Simulation summary

initially unpassivated NiAl(110) with hydrogen adsorbed to an areal density of 4.3 atoms/nm² (in-plane supercell area: 0.92 nm2) was studied in r2SCAN+rVV10, where its number of cleaved back bonds in the supercell equals 0.0.
initially bare monoclinic HfO2(-111), after adsorbing 3.1 HCl per nm² (1.31 nm² cell) was studied in r2SCAN+rVV10 (remark: a rebuilt layer, which a real surface needn't reach), where its number of cleaved back bonds in the supercell equals 1.
Within r2SCAN+rVV10, a β-Si3N4(10-10) slab, initially clean, following replacement of nitrogen by chlorine (3.0 N nm⁻², 3 Cl for each) (in-plane supercell area: 1.32 nm2) (remark: a rebuilt layer, which a real surface needn't reach; this coverage is unstable against its neighbours, or a lower structure was missed) is found to have a number of cleaved back bonds in the supercell of 17.
a reconstructed, initially bare β-Ga2O3(010) surface with 10.2 HF/nm² adsorbed (in-plane supercell area: 1.37 nm2) was studied in r2SCAN+rVV10 (remark: a rebuilt layer, which a real surface needn't reach), where its number of cleaved back bonds in the supercell equals 16.
Ru(0001) + 15.9 Br/nm² (adsorbed on the bare surface) (in-plane supercell area: 0.76 nm2) was studied in r2SCAN+rVV10 (remark: a rebuilt layer, which a real surface needn't reach), where its number of cleaved back bonds in the supercell equals 17.
Within r2SCAN+rVV10, F-substituted hydroxylated α-Al2O3(0001), initially 15.3 bridging OH per nm², with 15.3 per nm² of them replaced by F (in-plane supercell area: 1.37 nm2) is found to have a number of cleaved back bonds in the supercell of 0.0.
Ir(111), with a quarter layer of O in fcc hollows (2×2), after adsorbing 15.7 Cl per nm² (in-plane supercell area: 1.02 nm2) was studied in r2SCAN+rVV10 (remark: a rebuilt layer, which a real surface needn't reach), where its number of cleaved back bonds in the supercell equals 29.
Within r2SCAN+rVV10, Al(110) + 6.7 N/nm² (adsorbed on the bare surface) (in-plane supercell area: 0.90 nm2) (remark: a rebuilt layer, which a real surface needn't reach) is found to have a number of cleaved back bonds in the supercell of 11.